DFT results

| formula | symmetry | method | result |
|---|---|---|---|
| NaC2N2Br | C2/m | r2SCAN | formation energy 0.04 eV per atom |
| Rb2MgC2O6 | R-3m | r2SCAN | average electron effective mass 1.28 m_0 |